| Formula | Symmetry | Case | Method | Remark | Result |
|---|---|---|---|---|---|
| α-trisilicon tetranitride | - | Si-on-N antisite defect, site 2a at 0 0 0.29 | r2SCAN with HSE06 band edges | further charges may be stable | N_unpaired (q = +1) 0.00; N_unpaired (q = 0) 1; N_unpaired (q = -1) 0.00 |
| Ge (germanium) | - | P at a substitutional site next to Sb at a substitutional site | r2SCAN | - | E(+2/0) - E_VBM 0.23 eV |
| magnesium metagermanate ilmenite (101̄1) | - | O-terminated, with Ge beneath | r2SCAN | - | O surface-atom displacement along the outward normal, referenced to the slab center 0.20 Å |
| monoclinic ordered AgGaTe₁.₅Se₀.₅ | No. 5 | interstitial H | r2SCAN+rVV10 with HSE06 band edges | - | E(+1/-1) - E_VBM 0.70 eV; E_CBM - E(+1/-1) 0.55 eV |
| Sr2Bi2O2Se3 | C2/m | Bi vacancy, in the growth that favours it most | r2SCAN with HSE06 band edges | further charges may be stable | midgap formation energy 1.05 eV |
| cubic RhBe (110) | No. 221 | RhBe-terminated, with RhBe beneath | r2SCAN | - | surface formation energy 2.43 J/m² |
| rhombohedral In₆MoO₁₂ | No. 148 | neutral O monovacancy, site 18f at 0.02 0.18 0.88, O-rich | r2SCAN | - | E_f (unrelaxed) 4.95 eV; net moment change 2 μ_B |
| hexagonal CaNi₂Si (101̄1) | No. 194 | Si-terminated, with Ni beneath | r2SCAN | - | vacuum work function 4.16 eV |
| orthorhombic BaVN₂ (010) | No. 64 | Ba-terminated, with N beneath | r2SCAN | - | surface formation energy 0.54 J/m² |
| Mg3Nb2O8 | Cmce | (010) surface, ending in O over MgNb, from the bulk band edges | r2SCAN | - | ionization potential (IP) 8.82 eV |
| Ag3TaTe2Se2 | Cmm2 | (100) surface, ending in Te over half a plane of Ag and AgTaSe2, from the bulk band edges | HSE06 | - | E_vac − E_CBM 4.00 eV |
| triclinic Bi₄Ru₂O₁₁ (010) | No. 2 | BiO-terminated, with O and Bi beneath, from the bulk band edges | r2SCAN | - | E_vac − E_CBM 4.50 eV |
| Hf₀.₉₃₈Nb₀.₀₆₂O₂ | No. 14 | statistically disordered mixed crystal | r2SCAN | - | atomic volume 11.5 Å³ per atom |
| cavoite (CaV₃O₇) | - | - | r2SCAN+U | - | computed E_g (direct) 2.34 eV |
| monoclinic IrBi₂ | No. 14 | neutral Bi monovacancy, site 4e at 0.35 0.14 0.62, Bi-rich | r2SCAN+rVV10 | - | ΔE_f 3.26 eV |
| C24H24Cl6Cu2N4O8 | P-1 | (01-1) surface, ending in Cl over HCl, Cl, half a plane of C2H2, CH2 and H | r2SCAN+rVV10 | - | computed band gap at the surface 1.43 eV |